Calculated properties

Q: What does r2SCAN-D4//ωB97X-D3(BJ) give for the reaction SiHBr₂(g) → SiHBr(g) + Br(g) (remark: not checked against measurements)?
A: The D_0 is 3.00 eV.

Q: What does HISS give for the nitrogen-on-oxygen substitutional defect in amorphous indium-gallium-zinc oxide (In:Ga:Zn molar ratio of 5:1:3) (O site originally coordinated by two Zn (1.91, 1.99 Å) and one In (2.25 Å), Fermi level at the CBM, referenced to ½N₂ and ½O₂) (remark: a learned potential made the glass; not checked against measurements, and a related check on crystals missed; a single hole may be bound too weakly; one site in one model)?
A: The formation energy at charge 0 is 4.79 eV.

Task: estimate the HISS + one-dimensional multiphonon theory with HSE06 coupling result for the point defect Agᵢ in 4H-CSi [P6₃mc] (spin state with total moment 1 μB for defect charge +2 and 0 μB for defect charge +1, metastable form of the defect at charge +1) (remark: from an extrapolated curve; such values missed their lab check badly, and real capture can be far faster).
Answer: hole-capture cross section of the +1 charge state at 300 K, direct multiphonon process 1.4e-18 cm²

Q: What does PBE0-D3(BJ)//ωB97X-D3(BJ) give for the gas-phase dissociative ionization e⁻ + ZrMeCl3 → ZrMeCl2⁺ + Cl + 2 e⁻ (remark: not checked against measurements)?
A: The reaction threshold energy from thermochemistry at 0 K is 12.33 eV.

Q: What does HSE06+D3(BJ)//r2SCAN+rVV10 give for 6-atom Mo cluster on clean Si(100), p(2×2) asymmetric-dimer reconstruction (lowest-energy structure found, unreacted with the surface) (remark: the same calculation in r2SCAN+rVV10 missed its lab check; may include a change of the surface itself; an atom lies within the surface; rests on an intact structure that is metastable against reacting with the surface; the program warned about an electronic state)?
A: The energy gain per atom on clustering of isolated adatoms (positive if clustering is favorable) is 0.87 eV, the E_b/n relative to isolated gas-phase atoms (positive = bound) is 4.63 eV and the ΔE of fission into supported clusters of size 4 and 2 is 0.33 eV.

Task: estimate the r2SCAN+rVV10//rev-vdW-DF2 result for the elementary step CH₃C(O)O* + * → CH₃CO* + O* on Ir(211) (remark: not checked against measurements).
Answer: surface reaction energy ΔE, each adsorbate in its own cell -0.07 eV

Task: estimate the ωB97M-V/SMD//B3LYP-D4 with no outer waters result for the aqueous conversion of [Fe(C2H4NO2)(H2O)4]²⁺ (octahedral, sextet, ligand bound by 1 O on N and 1 carbonyl O, protonated at amide N) to [Fe(C2H4NO2)(H2O)5]²⁺ (pentagonal bipyramidal, sextet, ligand bound by 1 O on N and 1 carbonyl O, protonated at amide N) (balanced by liquid water; ligand, in any protonation state: acetohydroxamate) (remark: not checked against measurements).
Answer: ΔG°(25 °C) 21.5 kJ/mol

Q: What does optB88-vdW//rev-vdW-DF2 give for W(110) with adsorbed WCl₂ (remark: the same calculation in rev-vdW-DF2 missed its lab check)?
A: The formation energy with W(s), HCl(g) and H₂(g) as reference states is -2.87 eV.

Q: What does r2SCAN + T-matrix and Boltzmann transport give for the point defect Mgᵢ in diamond (C) (electrically neutral) (remark: this method missed its lab check; rough, as it's largely extrapolated to long waves)?
A: The lattice part of the thermal conductivity at 300 K with 1 × 10²¹ defects per cm³ is 165 W m⁻¹ K⁻¹.

Task: estimate the r2SCAN+rVV10 result for Hf₀.₅Zr₀.₅O₂:(In,Ta) in the polar Pca2₁ phase, on 12.5% and 12.5% of cation sites respectively (unstressed, disorder represented by a single Hf₁₂Zr₁₂In₄Ta₄O₆₄ quasirandom cell).
Answer: volume per cation site 33.38 Å^3 and mean anion polar displacement (fluorite reference) 0.283 Å

Q: What does r2SCAN give for the point defect Wᵢ in bixbyite In₂O₃ (remark: the spin is unsure; a lower state may be missing; this charge state isn't settled)?
A: The W site-projected magnetic moment inside the PAW augmentation sphere, defect charge +5 is 0.61 Bohr magnetons.

Q: What does LAK on r2SCAN geometries give for an O atom (bonded to 1 In and 3 Zn; 3.82 Å from the defect) at interstitial H (charge -1; as a hydroxyl; nearest metals Zn at 2.5 Å, In at 2.6 Å, In at 2.6 Å, Ga at 2.7 Å and Zn at 2.9 Å) in amorphous indium gallium zinc oxide with an atomic ratio of In:Ga:Zn = 5:1:6 (remark: such values missed their lab check; a learned potential made the glass; it may ionize in a larger cell; metals trap two of the electrons, and in HSE06 such forms are almost never as stable as charge +1)?
A: The ¹⁷O QCC (C_Q) is 1.05 MHz.

Task: estimate the r2SCAN+rVV10 result for the reaction Si-CH3 + H2 → Si-H + CH4 of one molecule with one Si-CH3 bond in organosilicate glass (SiCOH) with two methyl groups to three Si (modelled as Si27C18O45H54) (at one 1.83 Å bond picked as typical, with the attacked Si bonded to 3 O and 1 C, and the leaving C to 3 H and 1 Si at angles of 109°, 110° and 113° to the bond, at the transition state) (remark: the glass is a bond-switching model; other bonds change too).
Answer: imaginary normal-mode frequency with the remainder of the glass matrix immobilized 1293 cm⁻¹, distance between the attacked Si and the leaving C 2.14 Å, Si–H distance (attacked atom to the molecule's attacking atom) 1.67 Å, distance between the attacking H of the molecule and the transferred H 1.13 Å and C(leaving)–H(transferred) distance 1.36 Å

Task: estimate the r2SCAN result for an isolated [111] wire in vacuum, 0.61 nm in diameter, of Al₃Sc [Pm3̄m] (wire stoichiometry Al₉Sc₃, 12 atoms in the 1D unit cell) (remark: magnetic here, unlike the bulk, perhaps spuriously).
Answer: average bond length change upon relaxation from the ideal cut -1.3 % and maximum transverse internuclear separation d_max in the wire 4.5 Å

Task: estimate the r2SCAN+rVV10//PBE0-D3(BJ) result for the gas-phase reaction CH3NHCH2CH2N(CH3)CH3 → CH3NHCHCH2 + HN(CH3)2 (remark: not checked against measurements).
Answer: enthalpy of reaction at 298 K 44.0 kJ/mol

Task: estimate the binary-encounter-Bethe (BEB) theory on Hartree-Fock orbitals with an ωB97M-V threshold result for gaseous FeF(CO)3 (name: tricarbonylfluoroiron) (remark: not checked against measurements; Hartree-Fock's electronic state may differ from DFT's; a ground state's spin is unsure).
Answer: maximum total electron-impact ionization cross section 11.0 Å² and electron kinetic energy at the ionisation cross-section peak (E_peak) 108 eV

Task: estimate the r2SCAN result for In-doped Si₃Ge (P-4m2, 0.694% of Si sites substituted, 2.5×10²⁰ cm⁻³) (ordered alloy, periodic array of neutral dopants, site beside 2 Si and 2 Ge, at the undoped r2SCAN lattice, site symmetry mm2, no spin-orbit coupling) (remark: the same calculation in HSE06 missed its lab check; another form is close in energy, and other methods may prefer it).
Answer: hole optical effective mass 0.336 m₀ and Drude plasma frequency 1.01 eV

Q: What does ωB97M-V//r2SCAN+rVV10 give for the reaction C4H10O3P* + H2 → BuPO3H2 + H* at a full inhibitor layer of butylphosphonic acid (bound by BuPO3H2 + OH* → PC4H10O3* + H2O; 4.7 per nm²) on amorphous Ta₂O₅ surface with an OH density of 4.7 nm⁻² (1.27 nm² surface unit cell) (remark: r2SCAN+rVV10 missed its lab check on layers' densities and losses; one patch of a glass that a learned potential made; the reference surface relaxed to a lower form; the slab has a lower form)?
A: The activation barrier from the adsorbed state is 1.11 eV, the apparent activation energy relative to the separated reactants is 0.92 eV, the E(adsorbed products) − E(separated reactants) is 0.75 eV, the reaction energy to the fully separated products, referenced to the separated reactants is 2.77 eV and the by-product desorption energy is 2.02 eV.

Q: What does LDA on r2SCAN+rVV10 geometries give for a vacuum-separated HfO₂ (101) slab containing 6 cation planes and constructed from the tetragonal structure (space group P42/nmc) (indexed on a 3.6 × 3.6 × 5.2 Å cell, bare, doped with 2 N for O and 1 O vacancy per 45 Å² cell, dopants in the second cation layer) (remark: not checked against measurements; the doped film is only metastable)?
A: The dopant solution energy referenced to NH₃ (taken up) and H₂O (released) is 2.366 eV per N and the doping-induced change in the vacuum level difference (dopant-side surface minus opposite surface) is -0.92 eV.

Q: What does a collision-limit estimate on PBE0-D3(BJ) with Lindemann falloff give for the gas-phase reaction Zr(N(CH3)2)4 → Zr(N(CH3)2)3(CH3N) + CH3 (remark: not checked against measurements)?
A: The lg(k_upper / s⁻¹) at 300 °C, 100 Pa of N₂ is -11.4.

Task: estimate the scalar-relativistic CCSD(T) result for a neutral Be atom interacting with a neutral Si atom in vacuum (lowest electronic state found, relative to the separated-atom limit) (remark: not checked against measurements).
Answer: pair potential V(r) at r = 1.2 Å 11.51 eV, pair potential V(r) at r = 1.3 Å 7.856 eV, pair potential V(r) at r = 1.4 Å 5.119 eV, pair potential V(r) at r = 1.5 Å 2.851 eV, pair potential V(r) at r = 1.6 Å 1.254 eV and pair potential V(r) at r = 1.8 Å -0.489 eV

Q: What does detailed balance with unit sticking on optB88-vdW//rev-vdW-DF2 give for Mo(111) with adsorbed BH₂N(CH₃)₂ (remark: the same calculation in rev-vdW-DF2 missed its lab check on binding energies)?
A: The log10 k_des (s⁻¹) at 200 °C is -1.4, the log10 k_des (s⁻¹) at 300 °C is 1.9 and the log10 k_des (s⁻¹) at 400 °C is 4.2.

Q: What does r2SCAN give for an additional calcium atom in the amorphous SiO₂ matrix (defect charge +1, energetically preferred site of each cell, arithmetic mean over cells) (remark: a learned potential made the glass)?
A: The Bader charge of Ca is 1.54 e and the M_tot is 1 Bohr magnetons.

Task: estimate the r2SCAN with semicore states result for an In atom (bonded to 6 O at 2.11 to 2.28 Å) in amorphous In-Ga-O with In:Ga = 1:1 (quenched, defect-free, sample ID 1) (remark: such values missed their lab check, which had only other elements; a learned potential made the glass).
Answer: ¹¹⁵In quadrupolar coupling constant C_Q 175 MHz

Q: What does CCSD(T)//ωB97X-D3(BJ) give for gaseous Et2S2 (name: diethyl disulfide)?
A: The ionisation energy (vertical) is 8.75 eV, the adiabatic ionization potential is 7.89 eV and the adiabatic electron affinity (AEA) is 0.20 eV.

Q: What does r2SCAN + SOC give for D8m Si₃W₅ (remark: not checked against measurements)?
A: The electron-phonon coupling strength λ is 0.685, the transport e-ph coupling strength in the a direction, λ_tr,a is 0.652, the transport electron-phonon coupling constant λ_tr along c is 0.686 and the ω_log is 16.3 meV.

Task: estimate the transition-state theory on r2SCAN+rVV10 result for one HCl molecule in amorphous SiO₂ containing one OH for every six silicon atoms (simulated as Si₃₆O₇₅H₆) (diffusion bottleneck of a single cell, in an Si10O10 ring, centered 0.68 Å from the closest atom of the guest-free glass, closest contact d(H–O) = 1.56 Å) (remark: not checked against measurements; the glass is a bond-switching model; the top is approximate, as no saddle converged; uncertain by an order of magnitude or more; a real film may be far more permeable).
Answer: log₁₀ gas permeability in mol·m/(m²·s·Pa), that cell, dilute limit, 200 °C -33.7 and log₁₀ gas permeability in mol·m/(m²·s·Pa), that cell, dilute limit, 400 °C -28.4

Task: estimate the r2SCAN result for an O atom (bonded to 1 In and 2 Ga at 1.88 to 2.19 Å) in amorphous indium gallium zinc oxide with an atomic ratio of In:Ga:Zn = 2:2:1 (quenched, defect-free, sample ID 6) (remark: such values missed their lab check; a learned potential made the glass).
Answer: ¹⁷O QCC (C_Q) 3.54 MHz and quadrupolar asymmetry 0.22

Task: estimate the r2SCAN result for the Cl_Cu–F_Cu defect pair in Cu [Fm3̄m] (108-site supercell, 4.86 Å apart, on lattice sites 4.37 Å apart, sharing no host neighbours).
Answer: relaxation volume change ΔV_rel on pairing 0.3 Å^3, maximum host-atom displacement 0.10 Å, Bader charge on Cl -0.61 e, d_min(Cl-Cu) 2.50 Å, offset Δr(Cl) from the lattice site 0.18 Å and Bader charge on F -0.75 e

Q: What does HSE06 give for Si on W's site in free-standing monolayer 2H-WSe2 (remark: not checked against measurements)?
A: The formation energy when neutral (from diamond-structure Si and bcc W) is 3.76 eV.

Task: estimate the ωB97X-D3(BJ) result for the product complex of the gas-phase protolysis NiCp2 + HCl → NiCpCl + CpH (in the S = 1 spin state).
Answer: separation of the hydrogen and carbon atoms between which the reaction forms a bond 1.10 Å and Mayer bond order (MBO) of the H–C bond created during the reaction 0.91

Task: estimate the transition-state theory on optB88-vdW//r2SCAN+rVV10 result for MoOF4 adsorbed on a full inhibitor layer of acetylacetone (enol) (bound by Hacac + NH2* → C5H7O2* + NH3; 3.4 per nm²), less one molecule per cell, on amorphous Si3N4 with 4.3 NH2 and 4.3 NH per nm² (1.16 nm² cell) (remark: not checked against measurements; one patch of a glass that a learned potential made; the slab has a lower form; with estimated vibrations).
Answer: activation energy of non-dissociative desorption at 400 °C (Arrhenius) 1.24 eV, log10 of the molecular desorption rate constant in s⁻¹ at 250 °C 5.5, log10 of the molecular desorption rate constant in s⁻¹ at 400 °C 8.2 and log10 of the molecular desorption rate constant in s⁻¹ at 550 °C 9.9